Crystal & Space group & Case & Functional & Remark & Result \\
\hline
PhSH adsorbed on Ru(0001), with a full layer of H in fcc hollows & - & molecularly adsorbed at 0.99 per nm² & rev-vdW-DF2 & not checked against measurements & adsorbate binding energy Eb (more negative = stronger binding) -0.65 eV \\
(101) surface of α-cristobalite SiO₂ with 4.9 Q³ silanols/nm² & - & band of the symmetric N-H stretch of NH2 bonded to Mo (one mode per cell) at the reacting site after the step O-MoCl4* + NH3 → O-MoCl3(NH2)* + HCl (earlier: MoCl5 binds at O-H and loses Cl as HCl), in-plane cell area of 1.6 nm² & r²SCAN+rVV10 & such values missed their lab check in r2SCAN+rVV10; the product may have lower forms & harmonic wavenumber 3437 1/cm; anharmonicity-corrected wavenumber (Morse model) 3277 1/cm; harmonic band position after H → D exchange 2482 1/cm \\
monoclinic ZrO2 & P21/c & Cu on Zr's site, charge 0, spin 1/2, about C1 symmetry, nucleus: Cu with 4 O at 1.81 to 1.89 Å, part of the defect, 3.07 Å from the atom with the most spin & DD-PBE0 on HSE06 geometries & - & local spin population from Voronoi analysis -0.001 electrons \\
reaction Ni(CH2CHCH2)(Cp)* → Ni(CH2CHCH2)* + (Cp)* on Ni-terminated δ-Ni2Si(100) (axes b < a < c) & - & - & harmonic transition-state theory on RPBE//rev-vdW-DF2 & the saddle has no imaginary mode on a rigid slab & 200 °C forward rate constant, log10(k/s⁻¹) 11.7; 300 °C forward rate constant, log10(k/s⁻¹) 12.1; 400 °C forward rate constant, log10(k/s⁻¹) 12.3; log10 of the reverse reaction rate per site in s⁻¹ at unit coverages and 300 °C 9.0; log10 of the reactive sticking probability at 300 °C 0.0 \\
reaction PCl₂(NCO)⁺(g) → PCl(NCO)(g) + Cl⁺(g) & - & - & ωB97M-V//ωB97X-D3(BJ) & not checked against measurements & energy of dissociation at 0 K 6.78 eV \\
gaseous SiHFBr2⁺ & - & doublet, cation of: dibromofluorosilane & ωB97X-D3(BJ) & - & Hirshfeld spin on F 0.00; Hirshfeld spin population per Br atom 0.50 \\
gas-phase reaction GeCl3(NiPr2) → GeHCl3 + iPrN=CMe2 & - & - & ωB97M-V//PBE0-D3(BJ) & not checked against measurements & one-step enthalpy of the transition state relative to the reactants at 298 K 262.0 kJ/mol; single-step Gibbs free energy barrier at 298 K and 1 bar 264 kJ/mol; single-step Gibbs free energy barrier at 500 K and 1 bar 265 kJ/mol; single-step Gibbs free energy barrier at 700 K and 1 bar 266 kJ/mol \\
anation of [Ga(H₂O)₆]³⁺ by H₃SiO₄⁻ in aqueous medium to yield [Ga(H₃SiO₄)(H₂O)₅]²⁺ and H₂O & - & ligand, in any protonation state: silicate & r²SCAN-D4/SMD//B3LYP-D4 with no outer waters & the same calculation in ωB97M-V/SMD missed its lab check; the method's mean absolute error on like measurements is 8.8 log units & decadic logarithm of the complexation constant at 25 °C 20.3 \\
a-HfO₂ (6.7 OH/nm²) & - & surface O atom (bonded to H and Hf, and to Zr of the adsorbate; donating an H bond to O; level with the adsorbate-free surface's top heavy atom) beside intact adsorbed ZrCp(NMe2)3, surface concentration Γ = 0.84 nm⁻² & r²SCAN on r²SCAN+rVV10 geometries & one small patch, and a learned potential made the glass; a bond of the surface opens & Bader charge on O in the ground state -1.33 e; QTAIM charge of O in the presence of the core hole, including the hole's charge -0.91 e \\
a-InGaZnO (In:Ga:Zn = 1:3:2) & - & O atom (bonded to 1 Ga and 2 Zn; 2.67 Å from the defect) at an O vacancy holding one H (charge +1; as H on metal; the missing O was bonded to 1 In and 3 Ga; nearest metals Ga at 1.6 Å, Ga at 2.3 Å, In at 2.4 Å, Ga at 2.5 Å and Ga at 3.1 Å) & r²SCAN & not checked against measurements; a learned potential made the glass; without the cell's charged background, about 0.2 eV higher per unit of positive charge; with the core hole its sign may differ & initial-state O 1s core-level shift (CLS) from the mean O binding energy in the defect-free film -0.15 eV; O 1s BE shift (initial state only, same atom, defective minus pristine) -0.02 eV \\
the gas-phase dissociative ionization e⁻ + IrH(CO) → IrH + CO⁺ + 2 e⁻ & - & - & PBE0-D3(BJ)//ωB97X-D3(BJ) & not checked against measurements; includes a large, rough spin-orbit shift & thermochemical threshold at 0 K 16.52 eV \\
[Fe(C₆H₅N₃)(H₂O)₅]²⁺ complex in water & - & octahedral, quintet, ligand bound by 1 ring N, protonated at ring N; ligand, in any protonation state: benzotriazole & B3LYP-D4/C-PCM with 12 explicit outer waters & - & mean length of the bonds between Fe and the ligand's endocyclic N 2.196 angstrom; mean bond length ⟨Fe–Ow⟩ 2.176 angstrom; count of donated hydrogen bonds to outer-sphere water 11; number of H-bonds accepted from outer-shell waters 5 \\
gas-phase dissociation AsH2(tBu) → AsH(tBu) + H & - & - & r²SCAN-D4//ωB97X-D3(BJ) & not checked against measurements & BDE(0 K) 3.03 eV \\
a-Al₂O₃ (7.2 OH/nm²) & - & reaction ZnEt2 → ZnEt* + Et* (ZnEt2 = diethylzinc), 10 Pa gas pressure, 1.11 nm² cell & transition-state theory on ωB97M-V//r²SCAN+rVV10 & r2SCAN+rVV10 missed its lab check on sticking probabilities; a higher saddle may lie on the way; a lower path may exist; one patch of a glass that a learned potential made; other bonds change too; the product can fall back, so it assumes a further step that takes 1 s; the product is barely a minimum; the slab has a lower form; with estimated vibrations & log10(r_net / s⁻¹) per site at 150 °C, competing reactions neglected -15.8; log10(r_net / s⁻¹) per site at 250 °C, competing reactions neglected -15.4; log10(r_net / s⁻¹) per site at 350 °C, competing reactions neglected -15.2; log10(r_net / s⁻¹) per site at 450 °C, competing reactions neglected -15.1 \\
the gas-phase dissociation WF2(OH) → WF(OH) + F & - & - & r²SCAN-D4//ωB97X-D3(BJ) & not checked against measurements; a ground state's spin is unsure & BDE(0 K) 5.81 eV \\
diffusion of the Al vacancy along the (101)[010] symmetric tilt grain boundary in θ-CuAl2 & - & - & GGA-PBEsol & not checked against measurements; a lower structure of the clean boundary exists & diffusion barrier along [010] 0.73 eV; diffusion barrier along [1̄01] 0.73 eV; excess migration barrier over bulk for the easiest direction 0.21 eV; migration barrier in the easiest direction minus the bulk's, plus the segregation energy -0.37 eV \\
gaseous Ga(NHMe)3 & - & name: tris(methylamido)gallium & ωB97M-V//ωB97X-D3(BJ) & - & ionization energy without geometry relaxation 8.26 eV \\
Mn segregated at the fcc Rh Σ5 (310)[001] symmetric tilt GB & - & replacing Rh, 4.38 solute atoms per nm² & r²SCAN & the solute changed the boundary's structure & nearest-neighbor Mn-Rh distance (shortest) 2.68 angstrom; Bader charge of the Mn solute 0.95 e; expansion normal to the boundary relative to the clean boundary 0.03 angstrom; magnetic moment of the Mn impurity 4.11 μ_B \\
substitutional Br at the Si site 3.0 Å below the Co/Si-terminated CoSi(100) surface & - & - & rev-vdW-DF2 & this method missed its lab check on pure metals; the clean slab may be magnetic & formation energy of substitutional Br on the Si site relative to HBr(g) − 1/2 H₂(g) and Si(s) 4.64 eV \\
rutile (TiO₂) & - & aluminum-vacancy pair (Al_Ti–Va_O), charge 0, spin 1/2, about C1 symmetry, nucleus: Ti with 6 O at 1.86 to 2.04 Å, 2.8 Å from the atom with the most spin & DD-PBE0 on HSE06 geometries & not checked against measurements & e²qQ/h of ⁴⁷Ti 27.5 MHz \\
an isolated pair of neutral Ta and Ir atoms & - & lowest electronic state found, head-on collision, by centre-of-mass energy & scalar-relativistic PBE0 & not checked against measurements & r_min at 300 eV 0.984 angstrom; r_min at 1000 eV 0.761 angstrom; r_min at 3000 eV 0.580 angstrom \\
bare C54-TiSi₂(001) slab & - & reaction Ru(tmm)(CO)3 → Ru(CO)3* + tmm* (Ru(tmm)(CO)3 = tricarbonyl(trimethylenemethane)ruthenium) at a full inhibitor layer of butanethiol (bound by BuSH → C4H9S* + H*; 5.1 per nm²), less one molecule per cell,, A = 1.57 nm² per cell & r²SCAN+rVV10 & not checked against measurements; from a constrained structure, not a true saddle; the slab has a lower form & saddle-point energy relative to the isolated reactants 3.25 eV; barrier height measured from the adsorbed state 3.73 eV; ΔE‡ shift of the TS level by the inhibitor (inhibited − uninhibited, best site on each) 5.96 eV \\
the aqueous cleavage of the Si-N bond of Si(NH2)2-NH in the ring Si(NH2)2NH(SiH2NH) (a cluster model of silicon nitride) by water & - & 3 further explicit waters, in pure water, a second alternative to the lowest path found, associative path & DLPNO-CCSD(T)/CBS//B3LYP-D4 plus ωB97M-V/SMD solvation & this method missed its lab check; ωB97M-V's Si-N barriers are far below those from measured etch rates & Gibbs energy of activation at 25 °C taken as the largest increase from the reactants or any preceding minimum 81.8 kJ/mol \\
3C-SiC & F-43m & Cl migration by the interstitial mechanism, path: the lowest for long-range travel, charge +1 & HSE & a rival form or path lies close; not checked against measurements & migration volume (positive if pressure raises the barrier) 1.0 Å^3; strain derivative of the migration barrier for biaxial strain in the (001) plane (tensile positive), minimum over orientations -56 meV/%; strain derivative of the migration barrier for biaxial strain in the (001) plane (tensile positive), maximum over orientations 55 meV/%; min. dE_m/dε over orientations (uniaxial stress ∥ [110], tensile ε > 0) -75 meV/%; highest change in migration barrier per unit tensile strain over all orientations, uniaxial stress along [110] 133 meV/% \\
hydrogenated silicon-rich silicon nitride (SRN, a-SiN:H, H atomic fraction 13%) represented by Si₅₂N₅₆H₁₆ & - & reaction Si-Si + H2O → Si-OH + H-Si of one molecule with one Si-Si bond, at one 2.37 Å bond picked for a low product, with the attacked Si bonded to 3 N and 1 Si, and the leaving Si to 3 N and 1 Si at angles of 98°, 98° and 117° to the bond & r²SCAN+rVV10 & this method missed its lab check on reaction energies; the glass is a bond-switching model & E(product) − E(empty glass) − E(free molecule) -3.05 eV \\
a vacancy of B beside an adatom of H in free-standing monolayer h-BN & - & - & r²SCAN+rVV10 & not checked against measurements & binding energy Eb (> 0 is attractive) for neutral pair from neutral constituents 5.02 eV \\
gas-phase dissociation GaMe(vinyl)⁺ → Ga(vinyl) + CH3⁺ & - & - & ωB97M-V//ωB97X-D3(BJ) & not checked against measurements & energy of dissociation at 0 K 5.14 eV \\
low-density amorphous InGaZnO₄ (4.75 g/cm³) & - & Zn atom (bonded to 4 O; 2.85 Å from the defect) at interstitial H (charge -1; as H on metal; nearest metals In at 1.7 Å, Zn at 2.8 Å, Ga at 3.6 Å and Ga at 3.8 Å) & LAK on r²SCAN geometries & such values missed their lab check; a learned potential made the glass; usually not the lowest form at this charge; the sign means little, as η is near 1 & QCC C_Q for Zn-67 11.6 MHz \\
bare Cu(111) surface & - & reaction H2 → H* + H*, 10 Pa gas pressure, 0.88 nm² cell & transition-state theory on optB88-vdW//r²SCAN+rVV10 & r2SCAN+rVV10 missed its lab check on barriers; assumes that the H is carried off & log10(r_net / s⁻¹) per site at 150 °C, competing reactions neglected -3.8; log10(r_net / s⁻¹) per site at 250 °C, competing reactions neglected -2.5; log10(r_net / s⁻¹) per site at 350 °C, competing reactions neglected -1.6; log10(r_net / s⁻¹) per site at 450 °C, competing reactions neglected -0.9 \\
gas-phase negative ion formation via e⁻ + SeH(SiH₃) → Se(SiH₃)⁻ + H & - & - & r²SCAN-D4//ωB97X-D3(BJ) & not checked against measurements & thermochemical threshold at 0 K 0.56 eV \\
diamond cubic Si & Fd-3m & interstitial Os, charge +1, spin 1/2, about D2d symmetry, nucleus: Si with 4 Si at 2.35 to 2.36 Å, 4.5 Å from the atom with the most spin, mean of 8 alike & PBEsol on HSE06 geometries & sensitive to the k-mesh; the isotropic part lacks core polarization & isotropic hyperfine constant a(²⁹Si) -5.58 MHz; anisotropic part b of the silicon-29 hyperfine interaction (where A∥ = a + 2b) -0.45 MHz \\
wurtzite-type Al₀.₇₅Sc₀.₂₅N with calcium substituted on 2.08% and silicon on 2.08% of the cation sites & - & stress-free, Al₃₄Sc₁₂SiCaN₄₈ SQS supercell, one configuration & r²SCAN+rVV10 & - & mean Z*⊥(Si), perpendicular to c 3.22 e; mean transverse (Born) effective charge Z*T of Si for displacement and polarization along c 3.35 e; mean Z*⊥(N), perpendicular to c -2.71 e; mean transverse (Born) effective charge Z*T of N for displacement and polarization along c -2.86 e \\